Q: What does GGA-PBEsol give for PtNiAl₃ (Cm) (-0.5% biaxial strain in the (112̄0) plane)?
A: The cell parameter a is 7.081 Å, the unit cell dimension b is 4.122 Å and the length of lattice vector c is 5.015 Å.

Q: What does GGA-PBE give for NaLiTi₄O₈ (F4̄3m)?
A: The mean density of states in a window of roughly ±0.4 eV centred on EF is 0.350 states/eV per atom and the mixing energy relative to LiTi₂O₄ and NaTi₂O₄ in the I41/amd structure is 7.654 meV atom⁻¹.

Task: estimate the WC result for neutral interstitial antimony (Sbᵢ) in In₂PSb (P4̄m2) (32-site supercell).
Answer: calculated HOMO-LUMO energy gap ΔEHL 0.000 eV

Q: What does PET-OMat-S+D3(BJ) (machine-learned potential) give for Na₂NiGaF₇ (Imma) (remark: not the ground state)?
A: The mean atomic volume is 13 Å³/atom.